PBEsol+D3 run on Ca2LuSbO6 (#12) finished: volume = 12.8 A^3/atom
HSE06 hybrid DFT run on Pb2SnHg2Se5 (#160) (remark: doubtful: it includes the strain energy of another functional's geometry) finished: formation energy = -0.36 eV atom⁻¹
HSE06 hybrid DFT run on B20 CrGe, under an applied pressure of 9 GPa finished: net spin moment = 1.00 Bohr magnetons per atom
HSE06 hybrid DFT run on YPd2Al (P63/mmc) finished: theoretical energy band gap = 0.00 eV
BEEF-vdW run on TiMn (#129) (remark: doubtful: it relaxed to a cell whose proportions differ from the given one's by over 8%) finished: lowest optical-branch frequency at the BZ center (negative for an imaginary mode) = 141.7 cm-1
PET-MAD-S 1.6 (machine-learned potential) run on LaAlTiO5 (#15), -3% (001) biaxial strain finished: volume = 12.0 A^3/atom
sX-LDA run on C16H30Si2 (#2), under an applied pressure of 1 GPa finished: theoretical energy band gap = 4.33 eV
PBEsol+DMFT run on Sc4RuAu2Ga (#166) finished: highest long-lived on-site d-electron moment in the paramagnetic (PM) phase = 0.045 μB, largest instantaneous d-shell moment m_inst = 1.455 μB, mass enhancement factor = 1.019
GW (G0W0@r2SCAN) run on SnH4 (#15) finished: theoretical minimum direct energy gap = 8.141 eV
DFT (PBEsol) run on Ru2In3Pb (Pmna) finished: bulk modulus K = 106 GPa
r2SCAN meta-GGA run on MnGaNO (#29) (remark: not the ground state) finished: net spin moment = 1.25 Bohr magnetons per atom
r2SCAN meta-GGA run on FeCo3Ni3 (Cm) finished: net spin moment = 1.48 Bohr magnetons per atom
DFT (PBEsol) run on Fe5Pt6Pd (#65), non-spin-polarized finished: density of states within about 0.4 eV of the Fermi energy = 1.868 states/eV per atom
DFT (PBEsol) run on ordered ScTe0.5S0.5 (#166), constrained to the Y2TeS lattice finished: theoretical energy band gap = 0.00 eV
vdW-DF2 run on MgPd6Ga (#123) finished: volume = 16.9 A^3/atom
vdW-DF-cx run on Ti3Co7 (#12), under an applied pressure of 5 GPa finished: density of states within about 0.2 eV of the Fermi energy = 1.097 states/eV per atom
rVV10 run on C6H6S6 (P21/c), +2.4% uniaxial strain along [010] finished: electron effective mass m* = 1.54 m₀
DFT (PBEsol) run on PbMg2Se2Te (P3m1) finished: bulk modulus K = 56 GPa
AM05 run on MnAl2TiO6 (#146) (remark: not the ground state) finished: largest atomic spin magnetic moment = 4.438 μB
PET-OMAD-S (machine-learned potential) run on LiF2H (R-3m), +1.5% biaxial strain in the (11-20) plane finished: E_strain = 1.667 meV atom⁻¹, average in-plane stress (tensile positive) = 2.080 GPa
WC run on Ba2Y2S5 (#46) finished: theoretical minimum direct energy gap = 1.831 eV
LAK run on Ba2ZnAg3Sn4 (P-4m2) finished: density of states within about 0.2 eV of the Fermi energy = 0.439 states/eV per atom
PBEsol+D3(BJ) run on C10H8BCl2N2 (#2) (remark: doubtful: it includes the strain energy of another functional's geometry) finished: formation energy = -0.19 eV atom⁻¹
MACE-MPA-0 (machine-learned potential) run on Ti2Ni2In (#127) finished: lowest optical-branch frequency at the BZ center (negative for an imaginary mode) = 80.72 cm-1
PET-OMat-S (machine-learned potential) run on TaMnIr2 (#47), +1.5% (001) biaxial strain (remark: not the ground state) finished: E_strain = 7.657 meV atom⁻¹, average in-plane stress (tensile positive) = 5.454 GPa
EAM (force field) run on TiCoPtAl (Pmma) finished: G_VRH = 52.54 GPa, isotropic Young's modulus in the Voigt–Reuss–Hill (VRH) scheme = 142.5 GPa, νH = 0.356, speed of sound (longitudinal, polycrystalline) = 5.027 km s⁻¹, transverse wave speed cT in a polycrystalline solid = 2.376 km s⁻¹, θD from the mean sound velocity = 325.2 K
DFT (PBEsol) run on normal spinel Mg2SnO4 (remark: without LO-TO splitting) finished: ω_max(Γ) = 700 cm-1
r2SCAN meta-GGA run on Cu3SF8 (#21) finished: density = 3.819 g/cc, mean distance to the closest neighbouring atom = 1.921 Å, a = 5.228 Å, cell parameter along the b axis = 10.01 Å, unit-cell parameter c = 6.228 Å, mean distance between the sulfur site and the 6 closest atoms = 1.876 Å
WC run on ordered W0.75Mo0.25O3 (#107) finished: theoretical minimum direct energy gap = 0.345 eV
TASK run on Ba2BiBr (R-3m), -1% biaxial strain in the (0001) plane finished: theoretical minimum direct energy gap = 2.099 eV
r2SCAN meta-GGA run on LiLu2NbO6 (#14) finished: electron effective mass m* = 1.34 m₀
MACE-MPA-0 (machine-learned potential) run on CoPtNi5 (#160) finished: G_VRH = 93.50 GPa, isotropic Young's modulus in the Voigt–Reuss–Hill (VRH) scheme = 244.6 GPa, elastic modulus C11 = 376.3 GPa, elastic modulus C12 = 156.8 GPa, elastic modulus C13 = 123.9 GPa, elastic modulus C33 = 353.4 GPa